At the HSE06 level, a Ta-for-Al substitution in indium aluminum phosphide InAlP₂ (P4̄m2) shows a distance from the Ta atom to its nearest neighbour, P (charge +2) of 2.40 Å, a displacement of the Ta atom from the lattice site (charge +2) of 0.01 Å, a distance from the Ta atom to its nearest neighbour, P (charge +1) of 2.43 Å, a displacement of the Ta atom from the lattice site (charge +1) of 0.00 Å, a distance from the Ta atom to its nearest neighbour, P (charge 0) of 2.45 Å and a displacement of the Ta atom from the lattice site (charge 0) of 0.00 Å.